DFT results

Crystal, Space group, Case, Functional, Remark, Result
CsHSe, -, "(100) film, about 10 Å thick (on the ordered crystal's own axes), with Tl for the outermost Cs", HSE, -, IP 5.3 eV
In10Sn4Bi, I4/m, "Ag substituting for In (8-fold site), 1 in 20", r2SCAN+SOC, -, D(E) averaged from about 0.4 eV below to about 0.4 eV above EF 0.359 states/eV per atom
Sr4SbP2, I-42d, "neutral Xe interstitial, 28-atom cell", GGA-PBEsol, "doubtful: the cells may differ in a second way, such as a distortion that only some of them made, so their differences needn't come from the stated change", D(E) averaged from about 0.4 eV below to about 0.4 eV above EF 0.034 states/eV per atom
Nb5S4, I4/m, "(101) surface, 9.3 Å film", GGA-PBEsol, -, γ_surf 1.7 J/m2
Zr2TaSe5Te, Cm, "sheet, 1 layer", rev-vdW-DF2, doubtful: it includes the strain energy of another functional's geometry, heat of formation -1.0 eV per atom
BrCl2Cs2IPb, "Fmm2, #42", -, optB88-vdW, -, V/N 41 Å³/atom
CrVO4-type O4PV, -, "Va_V^0, 36-atom cell, from the pure elements", HSE, not the ground state; doubtful: it includes the strain energy of another functional's geometry, E_f 8.6 eV
Au3Ba2SnZn4, "C222, #21", "Cu_Zn (site 2 of 3), 1 in 12", r²SCAN, -, D(E) averaged from about 0.4 eV below to about 0.4 eV above EF 0.457 states/eV per atom